formula & space group & case & method & result \\
\hline
PtS$_2$Cl$_2$ & C2/m & 2D sheet, 4 layers & HSE06+D3 & average nearest-neighbor distance 2.213 Å; thickness d from the bottommost to the topmost atom 25.07 Å; average layer-to-layer distance 6.889 Å \\
Hg$_4$S$_2$SeTe & Pmm2 & As-on-Se substitution, 1 in 4 & DFT-HSE06 & calculated HOMO-LUMO energy gap ΔE$_{HL}$ 0.000 eV \\
Y$_8$S$_7$ & I4/mmm & Sc-on-Y substitution (6-fold site), 1 in 16 & DFT-r2SCAN & calculated HOMO-LUMO energy gap ΔE$_{HL}$ 0.000 eV \\
Rb$_2$VMnF$_6$ & Fm$\bar{3}$m & - & DFT-HSE06 & calculated widest band gap in the vicinity of the Fermi level 3.538 eV; calculated HOMO-LUMO energy gap ΔE$_{HL}$ 3.538 eV; maximum spin magnetic moment on a single atom 4.258 μ_B \\